Hf₂CN (space group P6₃/mmc, hexagonal); rSCAN; density of states within about 0.2 eV of the Fermi level: 0.319 states/eV per atom
MgTaRh₂ (space group P4/mmm, tetragonal), on the lattice of MgWRh2; r2SCAN; density of states within about 0.2 eV of the Fermi level: 0.722 states/eV per atom; mean Fermi velocity: 5.380 10⁵ m/s; Drude plasma energy (mean over directions): 7.028 eV; Drude plasma energy (in the basal plane): 6.700 eV; Drude plasma energy (along c): 7.643 eV; resistivity times mean free path, ρλ (mean over directions): 6.456 10⁻¹⁶ Ω m²
Ge₃C (space group R3̄m, rhombohedral), +1.6% biaxial strain in the (0001) plane; r2SCAN; density of states within about 0.2 eV of the Fermi level: 0.046 states/eV per atom; energy relative to the unstrained cell: 5.893 meV/atom; mean in-plane stress, positive in tension: 3.341 GPa
ZrTiMo (space group P3m1); HSE06; density of states within about 0.2 eV of the Fermi level: 0.640 states/eV per atom; mean Fermi velocity: 3.973 10⁵ m/s
HfNb₂ (space group P6̄2m, hexagonal); LDA; density of states within about 0.2 eV of the Fermi level: 1.489 states/eV per atom
W₃V (space group Cmcm, orthorhombic); r2SCAN; density of states within about 0.2 eV of the Fermi level: 0.371 states/eV per atom
ThCr2Si2-type BaRh2As2 (space group I4/mmm); HISS; density of states within about 0.2 eV of the Fermi level: 0.382 states/eV per atom
La₆InSn₃ (space group Pmm2, orthorhombic); r2SCAN (remark: doubtful: it relaxed to a cell whose proportions differ from the given one's by over 8%); density of states within about 0.2 eV of the Fermi level: 0.940 states/eV per atom